Simulation summary

Within PBEsol on HSE06 geometries, interstitial O (charge -2; 0.7 Å into the amorphous HfO2 from the interface; nearest its centre are O at 0.0 Å, Zn at 2.0 Å and Hf at 2.1 Å) in a stack of amorphous In$_3$GaZn$_2$O$_8$ with an amorphous HfO$_2$ overlayer (remark: atoms' shifts narrowly missed their lab check; one small model of the interface; includes a wider rearrangement of the stack) is found to have a defect-induced initial-state Zn 2p core-level shift for one atom 2.0 Å from the defect center of -0.75 eV, a defect-induced initial-state Hf 4f core-level shift for one atom 2.1 Å from the defect center of -0.09 eV, a defect-induced initial-state In 3d core-level shift for one atom 2.1 Å from the defect center of -0.81 eV, a defect-induced initial-state O 1s core-level shift for one atom 2.5 Å from the defect center of -0.45 eV, an initial-state ΔBE(O 1s) due to the defect (single atom, lower ΔBE of 2 site types 2.8 Å from defect center) of -0.86 eV and a change in O 1s binding energy on introducing the defect (initial-state model, single atom, higher in value of 2 kinds of site 2.8 Å from the defect centre) of -0.18 eV.